First-principles data

crystal & system & method & remark & initial-state O 1s core-level binding energy shift relative to the O average in the defect-free film [eV] & ΔE_B(O 1s, initial state) with respect to the same site in the defect-free cell [eV] \\
\hline
a-InZnO (In:Zn = 1:2) & O atom (bonded to 3 In; to 3 In and 1 Zn without the defect; 3.87 Å from the defect) at an O vacancy (charge +2; the missing O was bonded to 4 In; nearest metals In at 2.1 Å, In at 2.2 Å, In at 2.4 Å, In at 2.8 Å and Zn at 3.0 Å) & r²SCAN & not checked against measurements; a learned potential made the glass; includes a lasting rearrangement of the glass; without the cell's charged background, about 0.2 eV higher per unit of positive charge; with the core hole its sign may differ & -0.14 & -0.24 \\